Compound; Case; Functional; Remark; Result
the reaction HCHO* → CH2* + O* on Mo(111); -; optB88-vdW//rev-vdW-DF2; not checked against measurements; reaction energy E_rxn, non-interacting separate adsorbates -0.95 eV
Ru(0001), with a full layer of H in fcc hollows; reaction SiMe3(NMe2) → SiMe3* + NMe2* (SiMe3(NMe2) = (dimethylamino)trimethylsilane), 1.01 nm² cell; r2SCAN+rVV10; not checked against measurements; reaction energy with the products still adsorbed, referenced to the separated reactants 0.70 eV